First-principles data

Formula  Case  Theory  Remark  Core-level W 4f7/2 binding-energy shift (relative to W bonded to 4 N in gaseous W(NtBu)2(NMe2)2) [eV]
α-cristobalite SiO2(101) surface with 4.9 single silanol groups per nm²  W atom (in C8H19N2OW; bonded to 2 N and O, and to O of the surface) of the adsorbed product of the step O-W(NtBu)2(NMe2)* + H2O → O-W(NtBu)2(OH)* + HNMe2 (earlier: W(NtBu)2(NMe2)2 binds at O-H and loses NMe2 as HNMe2), areal coverage of 0.61 per square nanometer  PBEsol ΔSCF on r2SCAN+rVV10 geometries  not checked against measurements; the product may have lower forms; less sure for a transition metal in a compound  1.15